Simulation summary

Crystal  System  Functional  Remark  O 1s core-level binding energy (CLBE, from the surface's pre-adsorption vacuum level, aligned to one measured peak) [eV]  O 1s CLS relative to the substrate component [eV]
ZrO2(-111) (monoclinic, clean surface)  surface O atom (bonded to 2 Zr, and to Hf of the adsorbate; 0.1 Å above the adsorbate-free surface's top heavy atom) beside intact adsorbed HfI4, coverage 0.75 per nm²  PBEsol ΔSCF on r2SCAN+rVV10 geometries  its lab check passed, but had no case like this  535.43  0.09